Computed values

Al1 In1 Mg1 O4 (R3m, No. 160); MACE-MPA-0 (machine-learned potential); VRH shear modulus G: 66.61 GPa; isotropic Young's modulus in the Voigt–Reuss–Hill (VRH) scheme: 174.6 GPa; second-order elastic constant C$_{11}$: 236.2 GPa; second-order elastic constant C$_{12}$: 119.5 GPa; second-order elastic constant C$_{13}$: 104.1 GPa; second-order elastic constant C$_{33}$: 257.4 GPa
ordered W$_{0.5}$Mo$_{0.5}$S$_{1.5}$Te$_{0.5}$ (Pm, No. 6); PET-OMat-S+D3(BJ) (machine-learned potential); VRH shear modulus G: 35.08 GPa; isotropic Young's modulus in the Voigt–Reuss–Hill (VRH) scheme: 86.96 GPa; VRH Poisson's ratio: 0.239
ordered Cd$_{0.75}$Hg$_{0.25}$Cl$_{1.25}$Br$_{0.75}$ (Cm, No. 8); MACE-MPA-0+D3(BJ) (machine-learned potential); VRH shear modulus G: 7.33 GPa; isotropic Young's modulus in the Voigt–Reuss–Hill (VRH) scheme: 19.02 GPa
Cd1 Nb1 O7 V1 Zn1 (P1, No. 1); PET-OMat-S (machine-learned potential); VRH shear modulus G: 26.07 GPa; isotropic Young's modulus in the Voigt–Reuss–Hill (VRH) scheme: 70.12 GPa; Γ-point frequency of the computational cell's topmost phonon branch: 900.3 cm⁻¹; VRH Poisson's ratio: 0.345; v$_L$ (polycrystal): 4.991 km s⁻¹; transverse acoustic velocity v$_T$ in polycrystalline form: 2.429 km s⁻¹
Ag2AlInO4 (P-31m); MACE-MPA-0 (machine-learned potential); VRH shear modulus G: 52.97 GPa; isotropic Young's modulus in the Voigt–Reuss–Hill (VRH) scheme: 140.2 GPa; Γ-point frequency of the computational cell's topmost phonon branch: 631.8 cm⁻¹; formation energy referenced to the P63/mmc phases of AgInO$_2$ and AgAlO$_2$: 31.59 meV per atom; VRH Poisson's ratio: 0.323; v$_L$ (polycrystal): 5.541 km s⁻¹
Al1 In1 N3 Sc1 (Cc, No. 9); PET-OMAD-S (machine-learned potential); VRH shear modulus G: 61.54 GPa; isotropic Young's modulus in the Voigt–Reuss–Hill (VRH) scheme: 162.9 GPa
ordered Ba$_{0.5}$Sr$_{0.5}$Zr$_{0.5}$Ti$_{0.5}$O$_3$ (F$\bar{4}$3m, No. 216); DFT (PBE); VRH shear modulus G: 92.83 GPa; isotropic Young's modulus in the Voigt–Reuss–Hill (VRH) scheme: 233.0 GPa; Γ-point frequency of the computational cell's topmost phonon branch: 779.5 cm⁻¹; VRH Poisson's ratio: 0.255; v$_L$ (polycrystal): 7.109 km s⁻¹; transverse acoustic velocity v$_T$ in polycrystalline form: 4.077 km s⁻¹
cubic GaP; DFT (PBE); VRH shear modulus G: 52.08 GPa; isotropic Young's modulus in the Voigt–Reuss–Hill (VRH) scheme: 127.8 GPa; second-order elastic constant C$_{11}$: 128.4 GPa; second-order elastic constant C$_{12}$: 53.05 GPa; second-order elastic constant C$_{44}$: 64.70 GPa; VRH Poisson's ratio: 0.227 [observed: shear modulus = 58 GPa (zincblende, isotropic polycrystal average), Young's modulus = 142.9 GPa (zincblende, isotropic polycrystal average), C11 = 140.5 GPa (cubic), C12 = 62.5 GPa (cubic, single crystal), C44 = 70.47 GPa (single crystal, 300 K), Poisson's ratio = 0.31 (single crystal)]
ordered InGaMg$_{0.5}$Cd$_{0.5}$O$_4$ (Pm, No. 6); MACE-MPA-0+D3(BJ) (machine-learned potential); VRH shear modulus G: 45.40 GPa; isotropic Young's modulus in the Voigt–Reuss–Hill (VRH) scheme: 123.3 GPa; Γ-point frequency of the computational cell's topmost phonon branch: 607.7 cm⁻¹; formation energy referenced to the R3m phases of InGaMgO$_4$ and InGaCdO$_4$: 7.162 meV per atom; VRH Poisson's ratio: 0.358; v$_L$ (polycrystal): 5.839 km s⁻¹
half-Heusler LiGaSi; PET-OMat-S (machine-learned potential); VRH shear modulus G: 47.36 GPa; isotropic Young's modulus in the Voigt–Reuss–Hill (VRH) scheme: 113.6 GPa; second-order elastic constant C$_{11}$: 111.6 GPa; second-order elastic constant C$_{12}$: 38.67 GPa; second-order elastic constant C$_{44}$: 56.43 GPa; VRH Poisson's ratio: 0.199
Co1 Ni1 Pt1 (P3m1, No. 156); SevenNet-l3i5 (machine-learned potential); VRH shear modulus G: 63.82 GPa; isotropic Young's modulus in the Voigt–Reuss–Hill (VRH) scheme: 170.3 GPa; second-order elastic constant C$_{11}$: 265.9 GPa; second-order elastic constant C$_{12}$: 119.3 GPa; second-order elastic constant C$_{13}$: 116.1 GPa; second-order elastic constant C$_{33}$: 312.5 GPa
cubic diamond (C); DFT-LDA; VRH shear modulus G: 540.5 GPa; isotropic Young's modulus in the Voigt–Reuss–Hill (VRH) scheme: 1169 GPa; second-order elastic constant C$_{11}$: 1098 GPa; second-order elastic constant C$_{12}$: 150.1 GPa; second-order elastic constant C$_{44}$: 589.9 GPa; VRH Poisson's ratio: 0.082 [observed: shear modulus = 534 GPa (diamond, natural diamond), Young's modulus = 1140 GPa (diamond), C11 = 1076 GPa (diamond, single crystal, 293 K, ultrasonic), C12 = 125 GPa (cubic, single crystal), C44 = 577.4 GPa (diamond, single crystal, Brillouin scattering), Poisson's ratio = 0.07 (diamond, indenter)]
ordered Al$_{0.5}$Ga$_{0.5}$P$_{0.5}$As$_{0.5}$ (Pm, No. 6); PET-OMAD-S (machine-learned potential); VRH shear modulus G: 39.84 GPa; isotropic Young's modulus in the Voigt–Reuss–Hill (VRH) scheme: 101.1 GPa; formation energy referenced to the Pmn21 phases of Al$_2$PAs and Ga$_2$PAs: 4.216 meV per atom; VRH Poisson's ratio: 0.269; empirical-model Hv: 6.017 GPa; v$_L$ (polycrystal): 5.674 km s⁻¹
Si4GeSn3 (P2); PET-OMAD-S (machine-learned potential); VRH shear modulus G: 29.21 GPa; isotropic Young's modulus in the Voigt–Reuss–Hill (VRH) scheme: 75.67 GPa; VRH Poisson's ratio: 0.295; empirical-model Hv: 4.411 GPa
ordered Sc$_{0.25}$Al$_{0.75}$N (Pm$\bar{3}$m, No. 221); MACE-MPA-0 (machine-learned potential); VRH shear modulus G: 150.5 GPa; isotropic Young's modulus in the Voigt–Reuss–Hill (VRH) scheme: 368.2 GPa; formation energy referenced to the Fm$\bar{3}$m phases of ScN and AlN: 188.0 meV per atom; VRH Poisson's ratio: 0.224; v$_L$ (polycrystal): 10.29 km s⁻¹; transverse acoustic velocity v$_T$ in polycrystalline form: 6.137 km s⁻¹
ordered AlP$_{0.2}$Sb$_{0.8}$ (Imm2, No. 44); PET-OMat-S (machine-learned potential); VRH shear modulus G: 30.78 GPa; isotropic Young's modulus in the Voigt–Reuss–Hill (VRH) scheme: 77.39 GPa; Γ-point frequency of the computational cell's topmost phonon branch: 395.0 cm⁻¹; VRH Poisson's ratio: 0.257; empirical-model Hv: 4.648 GPa; v$_L$ (polycrystal): 4.936 km s⁻¹